Calculated properties

Crystal & System & Functional & Shortest bond length Pd-Pd [Å] & Longest bond length Pd-Pd [Å] & Shortest bond length Pd-C (to the adsorbate) [Å] & Longest bond length Pd-C (to the adsorbate) [Å] \\
\hline
bare Pd(111) & surface Pd atom (bonded to 9 Pd, and to 2 C of the adsorbate; 0.2 Å above the adsorbate-free surface's top heavy atom) beside intact adsorbed hexafluoroacetylacetone (enol), coverage 0.95 per nm² & r2SCAN+rVV10 & 2.74 & 2.90 & 2.16 & 2.23 \\